Simulation summary

According to RPBE, Sr2MnGe3(PO4)6 (P-1) (compare: mixture) has a volume in RPBE of 13.27 Å³ per atom, a formation energy in RPBE of -1.999 eV per atom and a largest moment on an atom in RPBE of 4.14 μB.

At the r2SCAN+rVV10 level, Pr4Bi2O (I4/mmm) shows a volume of 28.6 Å³ per atom.